| compound | symmetry | functional | density [g/cm^3] | average nearest-neighbor distance ⟨d_NN⟩ [Å] | unit-cell edge length a [Å] | lattice constant b [Å] | interaxial angle β in the conventional cell [°] | d_avg (At site to first-shell neighbours) [Å] |
|---|---|---|---|---|---|---|---|---|
| C14H12F4At2N2 | P21/c, monoclinic | HSE06+D3 | 2.822 | 1.274 | 11.36 | 5.550 | 108.1 | 2.189 |